Computed values

| Crystal | Symmetry | Case | Method | Remark | Result |
|---|---|---|---|---|---|
| a-InGaZnO₄ model prepared by cooling at 270 K/ps | - | O atom (neighbours Ga at 1.92 Å (which has 4 O), In at 2.20 Å (4 O), In at 2.24 Å (5 O), In at 2.35 Å (6 O); 2.7 Å from the defect) at an O vacancy (charge +1; the missing O was bonded to 2 In and 2 Zn; nearest metals Zn at 1.9 Å, In at 2.2 Å, In at 2.3 Å, Zn at 2.5 Å and Zn at 3.2 Å) | HSE06 on r2SCAN geometries | a learned potential made the glass; this form is never the stable one in HSE06 | integrated s spin density within the atom's PAW sphere 0.011 electrons; spin-up minus spin-down p occupancy of the atom's PAW sphere 0.034 electrons |
| Si(100) 2×1 with both atoms of every dimer bearing one Br | - | etch step (*Si)SiBr3 + *Si-Br → *Si-*Si + SiBr4(g), where the two that stay were already bonded before the step (SiBr4 leaving, with a neighbour's Br; once the site has reacted with 2 HBr), 1.18 nm² cell | HSE06-D3(BJ)//r2SCAN+rVV10 | not checked against measurements; includes the strain of a crowded layer | reaction energy to the separated products, at the best site found 0.98 eV; reaction energy excluding product desorption 0.24 eV |
| a free-standing (001) film of 6 cation layers cut from polar orthorhombic (Pca21) HfO2 | - | polar axis c, at +3% biaxial strain, bare, faces named by its polarization as cut | HSE06 on r2SCAN+rVV10 geometries | not checked against measurements; the film left that phase as it relaxed, and what it became depends on the search; the k-mesh can miss a band edge | ionization potential of the positively poled surface 8.33 eV; ionization potential (IP) of the negative polar face 8.33 eV; EA of the positively polarized surface 3.12 eV; electron affinity of the negative polar surface 3.12 eV; calculated band-gap energy (counting any surface states) 5.20 eV |
| C₃H₄N₂ binding to [Ru(H₂O)₆]³⁺ in water (giving [Ru(C₃H₄N₂)(H₂O)₅]³⁺ + H₂O) | - | ligand, in any protonation state: pyrazole | r2SCAN-D4/SMD//B3LYP-D4 with 12 explicit outer waters | the same calculation in ωB97M-V/SMD missed its lab check; the method's mean absolute error on like measurements is 1.9 log units | log10 K_assoc at T = 25 °C 7.8 |
| zinc-blende CdS | - | Mo(Cd) center | r2SCAN | - | distance between Mo and its nearest neighbor S in the +2 charge state 2.33 Å; Δr(Mo) from the lattice site, q = +2 0.03 Å; distance between Mo and its nearest neighbor S in the +1 charge state 2.39 Å; Δr(Mo) from the lattice site, q = +1 0.08 Å |
| Sb/1T-HfSe₂ monolayer with one upper-face Se monovacancy (one Sb atom, no substrate) | - | where it lands from below | r2SCAN+rVV10 | this method missed its lab check | out-of-plane position relative to the sheet centre plane -3.24 Å |
| 4H polytype of SiC (P6₃mc) with antimony substituted for 2.78% of its carbon atoms (1.3×10²¹ dopants per cm³) | - | periodic array of neutral dopants, site beside 4 Si (hexagonal), at the undoped r2SCAN lattice, site symmetry 3m, no spin-orbit coupling | LAK on r2SCAN geometries | not checked against measurements; another form is close in energy, and other methods may prefer it | band-unfolding weight on the Fermi surface 63 %; fraction of the band's weight on antimony at the Fermi surface 5.7 %; band weight on replaced host atom (undoped, at FS) 0.7 % |
| surface reaction CH₂OH_ads → CH₂_ads + OH_ads over Ir(211) | - | - | harmonic transition-state theory on optB88-vdW//rev-vdW-DF2 | the same calculation in rev-vdW-DF2 missed its lab check on barriers | lg(k_fwd/s⁻¹) at 200 °C 9.1; lg(k_fwd/s⁻¹) at 300 °C 9.9; lg(k_fwd/s⁻¹) at 400 °C 10.5; log10 of the backward rate constant in site⁻¹ s⁻¹ at 300 °C and unit coverages 1.5 |
| clean Si₀.₅Ge₀.₅(100) p(2x2) slab with tilted dimers | - | recoil ejection of Si from the surface, kick along the outward normal to the Si atom, which has 3 Si-Ge bonds to the surface and lies 0.88 Å below the highest atom, 1.22 nm² cell at 0 K, one trajectory after a recoil of 6.391 eV | r2SCAN molecular dynamics | - | m(Si) within the atomic spheres at t = 85.05 fs 0.52 μ_B; m(Si) within the atomic spheres at t = 112.87 fs 0.55 μ_B; m(Si) within the atomic spheres at t = 148.64 fs 0.56 μ_B |
| gaseous IrOI | - | name: iodooxoiridium | ωB97X-D3(BJ) | a ground state's spin is unsure | Ir-O internuclear distance 1.662 Å; Ir-I internuclear distance 2.463 Å; ∠I–Ir–O 139 ° |
| gaseous CoBr2 | - | name: cobalt dibromide | ωB97X-D3(BJ) | - | zero-point vibrational energy 0.047 eV |
| WSi₂ | #139 | diffusion of interstitial Ta | RPBE on r2SCAN geometries | not checked against measurements; may not be converged with the cell's size | solution energy at the highest saddle point, relative to bulk Ta 9.47 eV |
| reaction RhCp(CO)2* → Rh(CO)2* + (Cp)* on Rh(111) precovered with 10.2 O per nm² | - | 1.57 nm² cell | harmonic transition-state theory on RPBE//rev-vdW-DF2 | the barrier may be far too high, as the path may not begin at the reactant's lowest pose; DFT didn't follow the whole path; may be too fast, as any rise to the separated fragments isn't counted; the reactant is unbound in this method, so this means little | lg(k_fwd/s⁻¹) at 200 °C -21.5; lg(k_fwd/s⁻¹) at 300 °C -15.6; lg(k_fwd/s⁻¹) at 400 °C -11.4 |
| gas-phase reaction ScCp2(OSiMe3) → ScCp2 + OSiMe3 | - | - | r2SCAN-D4//PBE0-D3(BJ) | not checked against measurements | bond dissociation enthalpy (BDE) at 298 K 502.2 kJ mol⁻¹ |
| conversion of adsorbed MoI₄ and adsorbed SiI₃ into adsorbed MoI₃ and adsorbed SiI₄ on Si-terminated Mo₅Si₃(110) | - | - | optB88-vdW//rev-vdW-DF2 | this method puts whole depositions too far uphill | reaction energy with each species adsorbed separately -1.93 eV |
| oxygen vacancy with 2 incorporated fluorine atoms near the interface of amorphous Al₂O₃ on amorphous InGaZn₄O₇ | - | 1.0 Å into the amorphous InGaZn4O7 from interface 1 | HISS | one site in one model; a lower structure may be missing; not checked against measurements | binding energy against dissociation into 2 free F atoms (positive = bound), at E_F = E_V of amorphous InGaZn₄O₇ 3.38 eV; binding energy of 2 F relative to free atoms (positive = bound), with the Fermi level at midgap of amorphous InGaZn₄O₇ 6.77 eV |
| aqueous-phase conversion of [Ga(C₆H₄O₂)(H₂O)₄]⁺ to [Ga(C₆H₄O₂)(OH)(H₂O)₃] with release of H⁺ | - | ligand, in any protonation state: catecholate | DLPNO-CCSD(T)/CBS//B3LYP-D4 plus ωB97M-V/SMD solvation with no outer waters and a literature proton hydration energy | the same calculation in ωB97M-V/SMD missed its lab check; the method's mean absolute error on like measurements is 4.4 log units | pK_a at 25 °C 1.9 |
| clean (110) facet of W | - | dicarbonyl(methylcyclopentadienyl)(nitrosyl)molybdenum adsorbed on a full inhibitor layer of butanethiol (bound by BuSH → C4H9* + S* + ½ H2; 2.7 per nm²), 1.48 nm² cell | r2SCAN+rVV10 | not checked against measurements | non-dissociative adsorption energy (negative if bound) -0.79 eV |
| interstitial hydrogen near the interfaces of Si₃N₄ with the two polar faces of GaN | - | 5.4 Å into the GaN from interface 2, the N face, (000-1), of GaN against Si3N4, bonded to 1 Ga + 1 N at charge +1, bonded to 3 Ga at charge -1 | TASK | one site in one model; the H stays a proton, with its electrons on the stack's own atoms; the same calculation in HSE06 missed its lab check | effective correlation energy U_eff at charge state 0 -1.79 eV |
| the gas-phase dissociative electron attachment e⁻ + EtOH → CH3CHOH + H⁻ | - | parent molecule: ethanol | PBE0-D3(BJ)//ωB97X-D3(BJ) | not checked against measurements | 0 K thermochemical limit for the reaction 3.23 eV |
| amorphous Si3N4 with 4.3 NH2 and 4.3 NH per nm² | - | reaction MeSH → SMe* + H* (by S-H scission, opening one of the surface's Si-N bonds; MeSH = methanethiol), 1.16 nm² cell, gas at 10 Pa | transition-state theory on optB88-vdW//r2SCAN+rVV10 | r2SCAN+rVV10 missed its lab check on sticking probabilities; its edge-sharing tetrahedra may be unusually reactive; one patch of a glass that a learned potential made; the product can fall back, so it assumes a further step that takes 1 s; the slab has a lower form; with estimated vibrations | log10 of the net turnover frequency in s⁻¹ at 150 °C, neglecting competing reactions -5.9; log10 of the net turnover frequency in s⁻¹ at 250 °C, neglecting competing reactions -7.1; log10 of the net turnover frequency in s⁻¹ at 350 °C, neglecting competing reactions -7.9; log10 of the net turnover frequency in s⁻¹ at 450 °C, neglecting competing reactions -8.5 |
| GaN | #216 | slip by 1/6[11-2] on the (111) plane, in the glide set | r2SCAN | - | magnitude of the slip vector 1.837 Å |
| monoclinic (P21/c) Hf0.5Zr0.5O2 with La on 6.25% of the cation sites and compensating vacancies on 1.56% of the O sites | - | clamped to the polar phase's (111) plane at 0% biaxial strain, in its own lowest orientation, one quasi-random Hf15Zr15La2O63 cell | r2SCAN | not checked against measurements | mean strain-clamped static permittivity, electronic plus ionic 21.1; out-of-plane static permittivity at fixed strain, long axis about 55° and twofold axis about 55° from the film normal, with the normal inside the obtuse monoclinic angle 22.9; average ion-clamped dielectric constant ε_∞ 4.87; smallest principal component of the clamped static dielectric tensor 18.7; middle principal static relative permittivity at fixed strain 21.1; largest principal static relative permittivity ε^S 23.5 |
| CoSi₂ | #225 | isolated [110] wire in vacuum, 1.01 nm in diameter,, 24 atoms per repeat, as Co8Si16, 300 K, current along the wire | PBEsol on rescaled r2SCAN geometries | not checked against measurements; the k-mesh may miscount a channel; run without spin, though it may be magnetic | ballistic-limit conductance (chemical potential shift Δμ = -0.2 eV) 6.72 G₀; ballistic-limit conductance (chemical potential shift Δμ = -0.1 eV) 5.71 G₀; ballistic-limit conductance (chemical potential shift Δμ = +0.1 eV) 5.95 G₀; ballistic-limit conductance (chemical potential shift Δμ = +0.2 eV) 5.60 G₀ |